First-principles data

- planar-constrained hexagonal h-ZnO with 25% of the cations replaced by Ca, epitaxially strained to the (0001) plane of the wurtzite phase at +2% biaxial strain, single Zn36Ca12O48 SQS: r²SCAN+rVV10 volume per cation site 24.11 Å³, c/a ratio 1.370, mean in-plane stress (positive if tensile) -7.2 GPa
- an O vacancy with added NH near the interface of SiO2 on Si(001) (model 2), 0.2 Å into the amorphous SiO2 from interface 1: TASK (remark: one site in one model; one charge is only metastable; the passivant doesn't stay bonded at the defect; the same calculation in HSE06 missed its lab check) transition level above valence band of Si (0/-1) 2.71 eV, transition level above valence band of Si (0/-2) 1.90 eV, transition level above valence band of Si (-1/-2) 1.09 eV
- interstitial Co atom in phosphosilicate glass with P/Si ratio 1/8, for q = -1, averaged over cells with only the lowest-energy site of each counted: DFT (r2SCAN) (remark: the glass is a bond-switching model) Bader charge of Co 0.76 e, net spin moment 2 μB
- clean GaSb(110), reaction H2S(g) → SH* + H* (dissociative adsorption; SH goes to the Ga atom and H to the Sb atom) at two bonded surface atoms (bare Ga and bare Sb), 1.58 nm² cell: r²SCAN+rVV10 Bader charge of the reacting Sb atom at the transition state -0.24 e, Bader charge of the reacting Ga atom at the transition state 0.54 e, Bader charge of the reacting S atom at the transition state -0.34 e, Bader charge of the reacting H atom at the transition state -0.02 e
- adsorbate-free Ru(0001), band of the skeletal bend at Si bonded to three F and two Ru (mixed with the symmetric Ru-Si stretch of Si bonded to three F and two Ru; the higher in wavenumber of 2 such; one mode per cell) at the reacting site before the step F* + SiF3* → SiF4 (earlier: SiF4 dissociates at its bond to F), simulation cell of 1.0 nm²: r²SCAN+rVV10 (remark: not checked against measurements) infrared intensity (per cell, field normal to the surface) 39 km/mol
- MgZn3Se4 (P-43m), B on Se's site, an ordered alloy: r²SCAN with HSE06 band edges + a polaron self-interaction correction (remark: may be too deep; the host's gap may be too narrow) transition level above valence band (0/-1) 1.32 eV, transition level below conduction band (0/-1) 1.32 eV
- 4H-SiC, substitutional phosphorus impurity at the silicon site complexed with a substitutional vanadium impurity at the silicon site, lowest-energy configuration for each charge state: DFT (r2SCAN) (remark: not checked against measurements) transition level above valence band (+1/0) 1.30 eV, pressure coefficient of the transition level's height above the valence band (+1/0) 12 meV/GPa, pressure coefficient of the transition level's depth below the conduction band (+1/0) -10 meV/GPa
- CoAl (Pm-3m), free-standing 2.11 nm diameter [100] nanowire, 88 atoms per repeat, as Al44Co44: DFT-PBEsol share of the bulk's bonds lost in the ideal cut (bonds of up to 2.93 Å) 11 %, share of undercoordinated atoms in the ideal cut 41 %
- isolated Ta atom on suspended defect-free single-layer 2H-MoS2, strained 4% biaxially in tension, TS for passing through the sheet: r²SCAN+rVV10 (remark: the spin state depends on the k-mesh; the highest hop lies on one face, not in the crossing) Hirshfeld moment of Ta 2.56 μB, net spin moment 5 μB
- cleavage of SiH2Cl2* into SiHCl2* + H* on a TaSi2(10-12) slab terminated by Si and pre-covered by 7.9 CH3O per nm², A = 1.53 nm²: RPBE//rev-vdW-DF2 (remark: the surface itself rearranges; the layer rearranges into a lower form than its reference; an adsorbed state may be short-lived; it may split as it lands; the layer has a lower arrangement that the search missed; counts from the reactant's rearranged layer; the top may be too high, as its layer is in a higher form than the reactant's; the search may have missed a lower arrangement of the layer; may include a further rebuilding of the surface; the barrier may be too low, as DFT didn't follow the whole path; the reactant is unbound in this method, so this means little) activation barrier from the adsorbed reactant 2.10 eV
- product adduct in the gas-phase ligand-exchange reaction of WH2Cl3 with AlH3 to give WH3Cl2 and AlH2Cl, spin multiplicity 2: ωB97M-V//ωB97X-D3(BJ) (ωB97X-V for some structures) (remark: not checked against measurements; a structure keeps a stray imaginary mode; strong spin-orbit coupling is left out) enthalpy at 298 K relative to the separated reactants -194.9 kJ/mol
- Al(C2H5)I2 adsorbed on Al/Cu-terminated θ-CuAl2(101): rev-vdW-DF2 (remark: this method missed its lab check; some starts fell apart, so it may be short-lived) adsorption energy (negative if bound) -1.84 eV, formation energy (against Al(s), CH4(g), HI(g) and H2(g)) -2.38 eV
- H2* + Cl* → HCl* + H* step on Al/Rh-terminated RhAl(110) bearing a Cl precoverage of 6.9 atoms per nm², A = 1.01 nm²: optB88-vdW//rev-vdW-DF2 (remark: the same calculation in rev-vdW-DF2 missed its lab check on clean surfaces' barriers) activation barrier from the separately adsorbed reactants 1.04 eV, energy of the transition state less that on the clean surface, both relative to the gas 0.21 eV
- the gas-phase protolysis RuOClF3 + HCl → RuOCl2F2 + HF: PW6B95-D3(BJ)//ωB97X-D3(BJ) (remark: the same calculation in ωB97M-V missed its lab check on activation energies) activation enthalpy at 298 K (from separated reactants, singlet path) 31.1 kJ/mol
- NiF2(110), ligand transfer F* + AlCl(CH3)2 → Cl* + AlF(CH3)2, which hands Cl to a top Ni atom (originally bonded to 5 F), 1.20 nm² cell: r²SCAN+rVV10 (remark: not checked against measurements) energy of the most strongly bound state found (relative to the separated reactants) -2.90 eV
- the third transition state in the aqueous cleavage of the B-N bond of B(NH2)2-NHB(NH2)2 (a cluster model of boron nitride) by acid hydrolysis with H3O⁺, 3 further explicit waters, etchant at 1 mol/L, associative path; at this point: H transfer: B3LYP-D4/C-PCM B-N distance (bond to the leaving group) 1.519 Å, magnitude of the imaginary frequency 1003 cm-1
- ordered In0.5Al0.5P (P-4m2), substitutional hafnium impurity at the aluminum site: DD-RSH-CAM (remark: a lower state may be missing; this method missed its lab check on levels) zero phonon line (hole capture at charge 0) 1.80 eV, relaxation energy (hole capture at charge 0) 0.13 eV, emission peak if radiative (hole capture at charge 0) 1.67 eV, emission width at 300 K (hole capture at charge 0) 0.19 eV
- the gas-phase ligand exchange Rh(CH2CHCH2)3 + Al(N(CH3)2)3 → Rh(CH2CHCH2)2(N(CH3)2) + Al(CH2CHCH2)(N(CH3)2)2: ωB97X-D3(BJ) transition-state entropy at 298 K and 1 bar (relative to the separated reactants, singlet path, step 1 of 2) -178.6 J/(mol K), zero-point contribution to the transition-state enthalpy (relative to the separated reactants, singlet path, step 1 of 2) -1.9 kJ/mol
- a Si vacancy near the interface of HfO2/SiO2 on Si(110), 2.8 Å into the Si from interface 1, the upper (110) face of Si against SiO2, at a site bonded to 4 Si: hybrid DFT (HSE06) (remark: one site in one model; this method missed its lab check) isotropic Si-29 hyperfine coupling of the atom with the most spin (charge state -1) -643.2 MHz
- amorphous HfO2 film on amorphous InGa3Zn2O8, O vacancy with added N (charge -1; 1.0 Å into the amorphous HfO2 from the interface; nearest its centre are N at 0.0 Å, Hf at 2.0 Å and Hf at 2.0 Å) in a stack: PBEsol on HSE06 geometries (remark: atoms' shifts narrowly missed their lab check; one small model of the interface) initial-state O 1s binding-energy shift caused by the defect (one atom 3.4 Å from the defect's centre) -0.18 eV, initial-state O 1s binding-energy shift caused by the defect (mean over 2 atoms 3.5 Å from the defect's centre) -0.26 eV, initial-state O 1s binding-energy shift caused by the defect (one atom 3.6 Å from the defect's centre, the lower in value of 2 sorts there) -0.37 eV, initial-state O 1s binding-energy shift caused by the defect (one atom 3.6 Å from the defect's centre, the higher in value of 2 sorts there) -0.16 eV, initial-state Zn 2p binding-energy shift caused by the defect (mean over 2 atoms 3.7 Å from the defect's centre) -0.17 eV
- 1L-ZrS2 on polar 1L-CuGaP2Se6, polar layer strained into a √3×√3 on 1×1 coincidence cell at 30° rotation, with both its copper side and its dipole facing ZrS2: rev-vdW-DF2 (remark: not checked against measurements; sensitive to the choice of valence shells) interlayer binding energy 19.87 meV/Å², interlayer spacing between the facing atomic planes 3.070 Å
- slab model of the orthorhombic Pca21 Hf0.5Zr0.5O2 (001) surface (free-standing, 6 cation layers), spontaneous polarization along c, Hf/Zr/Hf/Zr plane sequence, 1 H2O/26 Å² adsorbed on each face, 1 H⁺/26 Å² shifted from the + face to the − face: LDA on r²SCAN+rVV10 geometries (remark: not checked against measurements; rough, as the bare film leaves this phase) energy change from the bare film (per cell, taking up H2O, negative if favorable) -3.622 eV
- amorphous Ga-Zn-O with Ga:Zn = 5:1, Ga atom (neighbours O at 1.82, 1.90 and 1.93 Å; H at 1.54 Å; nearest metal Zn at 3.05 Å; 1.54 Å from the defect) at an O vacancy with one H 2.8 Å away (charge -1; as H on metal; the missing O was bonded to 3 Ga; the metals nearest to the vacant site are Ga at 1.5 Å, Ga at 1.6 Å, Ga at 2.3 Å, Ga at 2.9 Å and Ga at 3.1 Å): HSE06 ΔSCF on r²SCAN geometries (remark: not checked against measurements; a learned potential made the glass; metals trap two of the electrons; without the cell's charged background, about 0.2 eV higher per unit of positive charge) core-level Ga 2p binding-energy shift (relative to its element's mean in the defect-free film) -0.75 eV
- Ta–N bond scission by HF(aq) in the TaO(OH)2-NHTaO(OH)2 cluster model of an oxidized Ta nitride surface, explicit solvation by 3 further H2O, 1 mol dm⁻³ etchant, mechanism in which the metal first coordinates the new ligand: PBE0-D3(BJ)/SMD//B3LYP-D4 (remark: this method missed its lab check; the metal has fewer neighbors than in many solids, so may react far more easily than its film; the metal may hold too few waters; ωB97M-V's barriers on metals are below measured ones; forms with a further bridge, which can be much lower, were left out) Gibbs energy barrier at 25 °C (largest rise from the reactants or any minimum reached first) 46.0 kJ/mol, log10 of the Eyring rate per bond in s⁻¹ (25 °C, 1 mol/L of etchant) 4.7